With DFT-LDA, we obtain for P42/nmc-phase HfO2 whose cation sites are 6.25% Ba and whose O sites are 3.12% vacant, the vacancies compensating the dopant (film constrained in plane to the (001) net of the polar phase, biaxially strained by -2%, own lowest-energy orientation, alloy modeled by one Hf30Ba2O62 SQS) (remark: not checked against measurements; the tetragonal cell is distorted, and is tetragonal only on average) an average high-frequency dielectric constant ε_∞ of 5.11.